First-principles data

- Ba₆Ti₄O₁₃(O₂) (Pm, monoclinic): r2SCAN+rVV10 calculated bandgap 1.73 eV
- Sr₉Ru₁₆O₄₈(O₂)₂ (P1̄, triclinic): HSE06 hybrid DFT calculated bandgap 1.86 eV
- Ti₅S₆ (P3̄m1, trigonal): HSE06 hybrid DFT calculated bandgap 0.00 eV
- Ca₂NbSbO₇ (Ima2, orthorhombic): HSE06 hybrid DFT calculated bandgap 2.79 eV
- CsBSe₂ (R3̄c, rhombohedral): HSE06 hybrid DFT calculated bandgap 3.39 eV
- YAu₃Sc₂O₆ (P6₃/mcm, hexagonal): HSE06 hybrid DFT calculated bandgap 3.19 eV
- MgZnGa₂Al₂Te₂Se₆ (Cmm2, orthorhombic): HSE06 hybrid DFT calculated bandgap 1.45 eV
- Hf3WC4 (Pm-3m): r2SCAN meta-GGA calculated bandgap 0.00 eV
- YV₁₇B₃₆ (P6/mmm, hexagonal), spin-paired calculation: r2SCAN meta-GGA calculated bandgap 0.00 eV
- Ag₃BiAl₄O₁₂ (Im3̄, cubic): HSE06 hybrid DFT calculated bandgap 2.27 eV
- BaHfSb₂ (R3̄m, rhombohedral): HSE06 hybrid DFT calculated bandgap 0.00 eV
- LiMg2AlTe4 (I-42m): HSE06 hybrid DFT calculated bandgap 3.32 eV
- BaTa2O6 (Pbam): DD-r2SCANH with spin-orbit coupling calculated bandgap 5.29 eV [measured: BaTa2O6 (orthorhombic): band gap 4.1 eV]
- MgInO(PO₄) (Pnnm, orthorhombic): HSE06 hybrid DFT calculated bandgap 4.39 eV
- Ca₃BeV₁₂O₃₂ (Cm, monoclinic): HSE06 hybrid DFT calculated bandgap 2.45 eV
- NaCaGeTeSe₂ (C2/m, monoclinic): HSE06 hybrid DFT calculated bandgap 2.76 eV
- AgVO3 (R3m): r2SCAN+U calculated bandgap 2.00 eV
- TlBe₃₁PTe₃₁ (Cm, monoclinic): HSE06 hybrid DFT calculated bandgap 1.75 eV
- BeWO4 (P6422): HSE06 hybrid DFT calculated bandgap 6.39 eV
- Tl₄TiO₄ (I4̄, tetragonal): r2SCAN+rVV10 calculated bandgap 2.50 eV
- Bi₂ZnS₄ (Fd3̄m, cubic): HSE06 hybrid DFT calculated bandgap 0.96 eV
- Cs₂In₂Sb₂As (P2₁/c, monoclinic): DFT (PBEsol) calculated bandgap 0.92 eV
- Gd₂Lu₂ScH₅O₅ (I4̄m2, tetragonal): HSE06 hybrid DFT calculated bandgap 4.29 eV
- Sc₃Mg₂Mo₆In₄C₆ (P3̄c1, trigonal): r2SCAN meta-GGA calculated bandgap 0.00 eV